1. wet-etch step hydrolysing the Ge-H bond of GeH2(GeH3)-H (Ge cluster model) with water and assisting H3PO4, 3 additional explicit water molecules, 1 M etchant, direct pathway without adduct formation: PBE0-D3(BJ)/SMD//B3LYP-D4 (remark: this method missed its lab check; ωB97M-V's barriers for Ge and SiGe are far above those from measured etch rates) ΔG‡(25 °C, largest rise from reactants or any earlier minimum) 146.7 kJ/mol, lg(k/s⁻¹) per bond from Eyring theory at 25 °C and c(etchant) = 1 mol/L -12.9
2. oxidation of the Si–H bond in the silicon cluster model SiH(SiH3)2–H by aqueous H2O2, 1 further explicit water, etchant at 1 mol/L, an alternative to the lowest path found, one-step oxidation: ωB97M-V/C-PCM//B3LYP-D4 (remark: this method missed its lab check) ΔG‡(25 °C, largest rise from reactants or any earlier minimum) 165.6 kJ/mol